| compound | space group | system | functional | result |
|---|---|---|---|---|
| IrLaSi₃ | No. 107 | neutral iridium vacancy, simulation box of 25 atoms | rSCAN | density of electronic states g(E) within roughly 0.4 eV on either side of the Fermi level 0.322 states/eV per atom |
| AlGaO₃ | No. 148 | (112̄0)-oriented surface, t_film = 9.9 Å | PBE | mean distance to the closest neighbouring atom 1.865 Å; vertical distance between the film's topmost and bottommost nuclei 9.438 Å; shortest interatomic distance 1.768 Å |